Calculated properties

| Crystal | System | Theory | Remark | Result |
|---|---|---|---|---|
| oxygen vacancy with incorporated nitrogen near the interface between amorphous SiO2 and the amorphous InGaZnO4 beneath it | 5.6 Å into the amorphous SiO2 from interface 1 | DFT-r2SCAN | one site in one model; one charge is only metastable; the same calculation in HSE06 missed its lab check | (0/-1) charge transition level above the VBM of amorphous InGaZnO4 1.96 eV |
| near-interface Ga vacancy with added H in an amorphous Al2O3/amorphous InGaZnO4 stack | 2.2 Å into the amorphous InGaZnO4 from interface 1 | HISS | one site in one model; the passivant doesn't stay bonded at the defect; includes a wider rearrangement of the stack; an unsure charge correction; the same calculation in HSE06 missed its lab check | (+4/+2) charge transition level above the VBM of amorphous InGaZnO4 1.61 eV |